crystal & theory & remark & result \\
\hline
Bi(01-12) on top of BeS(110) & r²SCAN+rVV10 & this method failed a lab check: work of separation & work of separation 0.307 J/m² \\
P42/mnm MgH2(110) on P63/mmc WSe2(0001) & r²SCAN+rVV10 with HSE06 band edges & - & valence offset (film less substrate) -2.18 eV; conduction offset (film less substrate) 1.29 eV \\
Ru2Si(001) on top of Zr2Si(101) & r²SCAN+rVV10 & - & work of separation 4.52 J/m²; shortest distance across 2.37 Å; contact potential 1.36 eV \\
Sr2Si(100)/hexagonal MoTe2(0001) heterostructure & r²SCAN+rVV10 with HSE06 band edges & - & valence offset (film less substrate) 0.804 eV; conduction offset (film less substrate) 0.387 eV \\
MoSeS/HfNCl bilayer & r²SCAN+rVV10 with HSE06 band edges & this method failed a lab check: barrier for holes & hole barrier from the lower sheet into the upper -1.17 eV \\
GaSb(110)/hexagonal BN(0001) heterostructure & r²SCAN+rVV10 with HSE06 band edges & - & valence offset (film less substrate) 2.19 eV; conduction offset (film less substrate) -2.72 eV \\
YN(100) on top of AgInS2(110) & r²SCAN+rVV10 & - & work of separation 0.829 J/m²; shortest distance across 2.23 Å; interface dipole -2.23 eV \\
rock-salt barium oxide & r2SCAN meta-GGA & - & volume 21.3 Å³ per atom \\
In(101) on top of Pt2Si3(0001) & r²SCAN+rVV10 & - & shortest distance across 2.74 Å \\
LaS(100) on top of WS2(0001) & r²SCAN+rVV10 & this method failed a lab check: work of separation & work of separation 0.717 J/m² \\
CaF2(111)/SiO2(110) [I-42d] heterostructure & r²SCAN+rVV10 with HSE06 band edges & - & valence offset (film less substrate) -0.973 eV; conduction offset (film less substrate) 0.692 eV \\
Sn(110) on top of NbO(100), lattice match 2 & r²SCAN+rVV10 & - & work of separation 2.51 J/m²; shortest distance across 2.78 Å; contact potential 1.17 eV \\